Computed values

Within r2SCAN on HSE06 geometries, B on Ga's site next to Fe on Ga's site in wurtzite GaN [P63mc] (charge 0, spin 5/2, about C1 symmetry, nucleus: Ga with 4 N at 1.94 to 1.95 Å, 3.22 Å from the atom with the most spin) (remark: the isotropic part lacks core polarization; in a test radical the isotropic part was over 25% off the all-electron value) is found to have an isotropic ⁶⁹Ga hyperfine coupling a of 8.06 MHz and an axial ⁶⁹Ga hyperfine coupling b (A∥ = a + 2b) of 1.07 MHz. Within HSE06 hybrid DFT, a Zn-for-Ga substitution paired with a C-for-O substitution in monoclinic gallia (charge 0, spin 1/2, on the Ga site with 4 O at a mean 1.84 Å and the O site with 3 Ga at a mean 1.87 Å, about C1 symmetry, nucleus: Ga with 4 O at 1.80 to 2.00 Å, 2.8 Å from the atom with the most spin) (remark: the isotropic part lacks core polarization) is found to have an isotropic ⁶⁹Ga hyperfine coupling a of 79.8 MHz and an axial ⁶⁹Ga hyperfine coupling b (A∥ = a + 2b) of 6.04 MHz.